Calculated properties

- Ru in P6_3/mmc, Ta-N pair (Ta on Ru's site and interstitial N), 96-site supercell: r2SCAN Ta–N separation in the most stable configuration found 2.05 angstrom